formula  system  theory  remark  BE(Zn 2p3/2) relative to E_vac of the surface prior to adsorption (single-line experimental calibration) [eV]
(0001)-oriented wurtzite-phase ZnO, surface-hydroxylated to 5.6 bridging OH groups/nm²  surface Zn atom (bonded to 4 O; 1.3 Å below the adsorbate-free surface's top heavy atom; one of 2 alike) beside the adsorbed product of the step O-H* + ZnMe2 → O-ZnMe* + CH4, 0.92 nm⁻² coverage  PBEsol ΔSCF on r²SCAN+rVV10 geometries  its lab check passed, but had no case like this; the slab has an unscreened polarization field; the slab's own field lowers the top's lines by roughly 0.2 eV against the substrate's; its calibration, in a metal, may not carry over; the product may have lower forms  1024.38
sphalerite-type ZnS(110) with one H2S for each top-layer Zn, one third of them dissociated into SH and H  surface Zn atom (bonded to 3 S, and to O of the adsorbate; 2.2 Å below the adsorbate-free surface's top heavy atom) beside reacted O3 (split into HO2 (with H from the slab, on S) and HOS (with SH from the slab, on Zn)), 0.82 nm⁻² coverage  r²SCAN ΔSCF on r²SCAN+rVV10 geometries  its lab check passed, but had no case like this; the surface is metastable, as it has a lower form; its calibration, in a metal, may not carry over; other products may be lower  1026.95